Task: estimate the MGGAC result for Ba4SeS2Te (Pmmm).
Answer: calculated band gap 2.58 eV

Task: estimate the MACE-MPA-0 (machine-learned potential) result for ordered MgS0.6Se0.4 (No. 8).
Answer: energy of formation -1.35 eV/atom

Q: What does DFT (r2SCAN) give for LiSbAs2 (No. 122)?
A: The hole mass (harmonic mean over directions) is 0.236 m_e.

Q: What does DFT-PBEsol give for GaB2P3 (No. 156)?
A: The energy of formation is -0.20 eV/atom.

Q: What does PET-OMat-S (machine-learned potential) give for Ba3BSbO3 (No. 194)?
A: The shear modulus (Hill average) is 23.40 GPa, the Young's modulus (Hill average) is 58.50 GPa, the elastic constant C11 is 89.25 GPa, the elastic constant C12 is 33.35 GPa, the elastic constant C13 is 20.91 GPa and the elastic constant C33 is 46.14 GPa.

Q: What does DFT-PBEsol give for In4P3Sb (I-42m)?
A: The elastic constant C33 is 83.83 GPa, the elastic constant C44 is 37.69 GPa, the Poisson's ratio (Hill average) is 0.293, the Vickers hardness (empirical estimate) is 4.308 GPa, the longitudinal speed of sound in a polycrystal is 4.371 km/s and the transverse speed of sound in a polycrystal is 2.366 km/s.

Q: What does DFT-PBEsol give for ordered Ge0.125Si0.875 (No. 115) (-4.5% axial strain along [001] at fixed cross-section)?
A: The energy relative to the unstrained cell is 19.68 meV/atom and the uniaxial stress, positive in tension is -6.823 GPa.

Q: What does PET-MAD-S 1.6 (machine-learned potential) give for BaSrSTe (No. 160)?
A: The elastic constant C44 is 31.58 GPa, the Poisson's ratio (Hill average) is 0.248, the longitudinal speed of sound in a polycrystal is 3.967 km/s, the transverse speed of sound in a polycrystal is 2.298 km/s and the elastic Debye temperature is 232.2 K.

Task: estimate the v2-sregTM result for KAgF2 (P63/mmc) (+3% biaxial strain in the (11-20) plane, other dimensions held).
Answer: calculated band gap 1.65 eV

Task: estimate the DFT-PBEsol result for YRu2GeSi (No. 42).
Answer: volume 16.8 Å³/atom

Task: estimate the PET-MAD-S 1.6 (machine-learned potential) result for Li2CdSnS3Se (No. 8) (remark: without LO-TO splitting).
Answer: top optical phonon 376 cm-1

Q: What does hybrid DFT (HSE06) give for ordered CdS0.25Te0.75 (No. 8)?
A: The volume is 32.6 Å³/atom.